First-principles data

- GeSi₃As (P3̄m1): r²SCAN+D4 exfoliation energy per unit area 34.7 meV/Å², exfoliation energy per unit area without the van der Waals term 22.2 meV/Å²
- Hg₁₀GeTcSe₄S₈ (P1): r²SCAN+rVV10 mean atomic volume 25.7 Å^3/atom
- SrCaCdF6 (P4/nmm): HSE06 calculated minimum direct band gap 6.17 eV, calculated E_gap with SO coupling 6.02 eV
- Cu₂NiSi(010) slab (P2₁/m), spin-restricted: r²SCAN E_surf 1.50 J m-2
- Sc₄Ge₃ (I4̄3d), dilute Sn impurity: r²SCAN E_sol(Sn_Ge) -0.32 eV, enthalpy of solution of Sn substituting for Ge at the solubility limit 0.26 eV, Sn_Ge defect relaxation volume ΔV_rel 8.7 Å³
- CsLaThGeS₂(0001) slab (P3m1): r²SCAN+rVV10 (remark: may be polar) E_surf 0.52 J m-2
- KVO₃ (potassium metavanadate) (Pbcm): r²SCAN+U+rVV10 G 15 GPa, elastic modulus 39 GPa
- orthorhombic chromium molybdate: r²SCAN+U total magnetic moment per atom 0.00 μB/atom
- KNb₁₂C₈Se₈ (P3̄m1): r²SCAN mean atomic volume 17.9 Å^3/atom
- oldhamite (calcium sulfide): HSE06 calculated bandgap 3.38 eV; vs measured: band gap 4.52 eV (cubic, single crystal, indirect, optical absorption)
- VWSn (Cmcm): r²SCAN mean atomic volume 18.4 Å^3/atom
- Pt₂SbP₇F₂₄(112̄0) slab (R3m): r²SCAN+rVV10 ionisation energy 7.04 eV
- HgAl2S4 (P-42c): G₀W₀@r²SCAN onset energy of fast electron-initiated impact ionization (G0W0) 7.8 eV, fast impact ionisation onset E_onset for holes (G₀W₀) 12.1 eV, G0W0 electron lifetime at 15 eV above the CBM 0.73 fs, calculated E_g (G0W0, as used in the ionization rates) 3.53 eV
- TeF₆ (tellurium hexafluoride) (R3̄): r²SCAN+rVV10 calculated minimum direct band gap 5.77 eV
- InSbO₄ (indium antimonate) (P2₁/c), (010) slab: r²SCAN E_surf 1.35 J m-2
- Cs₂Ir₅O₁₀ (Amm2): r²SCAN mean atomic volume 17.4 Å^3/atom
- Zr₉Ti₃C₁₁ (Cm): r²SCAN mean atomic volume 13.0 Å^3/atom
- ScGeSe₃ (Cmc2₁): r²SCAN+D4 total magnetic moment per atom 0.00 μB/atom
- NbHg₂ (I4/mmm): optB86b-vdW mean atomic volume 19.6 Å^3/atom
- BeGaPSe (R3m): r²SCAN+rVV10 G 54 GPa, elastic modulus 133 GPa
- ordered Ga₀.₇₅Al₀.₂₅Sb (P4̄3m), Zn atom occupying a Ga lattice site (Zn_{Ga}): the study of a defect (r²SCAN+rVV10, against HSE06's band edges) mid-gap defect formation energy in the most favourable chemical-potential limit -0.18 eV
- CsZr₈Te₉ (P6̄m2): r²SCAN formation energy -1.04 eV per atom
- GeSi₂O₆(111̄) slab (C2/c): HSE06, as a correction to r²SCAN+rVV10 IP (HSE06) 9.51 eV, E_vac − E_CBM (HSE06, most stable face) 2.89 eV
- InAlO₃(100) slab (C2/m): r²SCAN E_surf 0.57 J m-2
- Y₄ThN₅ (I4/m): r²SCAN formation energy -1.92 eV per atom
- Bi₃Ni₂CoO₈(100) slab (Pmc2₁): r²SCAN ionisation energy 4.90 eV
- KAlTa4Te4 (P4/m): r²SCAN+rVV10 volumetric mass density 5.76 g/cc, formation energy with respect to competing phases -2 meV/atom, cohesive energy per atom 5.35 eV per atom, density of states at the Fermi level 0.08 per eV per atom
- BeCo₂Al₆O₁₂ (R3̄m), neutral O vacancy defect (Vac_{O}), O-rich regime: r²SCAN+U defect formation energy 6.44 eV
- BiS₂ (bismuth disulfide) (Cmc2₁): r²SCAN+rVV10 calculated minimum direct band gap 1.40 eV
- Dy₃CdO₂(BH₄)₂Br₃F₂ (P3): r²SCAN+rVV10 (remark: or more) largest principal value of the conduction-band effective mass tensor 50 m0, highest hole effective mass in any crystal direction 50 m0
- NiTi₁₁O₂₄ (C222): r²SCAN+U total magnetic moment per atom 0.00 μB/atom
- YMoO₃ (Pnma): r²SCANh calculated minimum direct band gap 2.53 eV, calculated E_gap with SO coupling 2.53 eV, volumetric mass density 6.38 g/cc